DFT results

Nb2CuCS2 in #156, at 10 GPa by DFT (PBEsol) (remark: without LO-TO splitting) -> maximum zone-center phonon frequency (no LO-TO splitting) 686 cm⁻¹
BSiPN4 in #146, +3% biaxial strain in the (10-10) plane by DFT (r2SCAN) -> strain energy per atom 30.77 meV per atom, average of the two in-plane principal stresses (tension taken as positive) 13.55 GPa